{"compound": "diamond cubic Si", "space_group": "Fd-3m", "system": "H_i–Au_Si complex, +1 charge state, S = 1/2, symmetry close to C1", "method": "PBEsol on HSE06 geometries", "total gold spin population [electrons]": 0.12, "total hydrogen spin population [electrons]": 0.02, "total silicon spin population [electrons]": 0.86}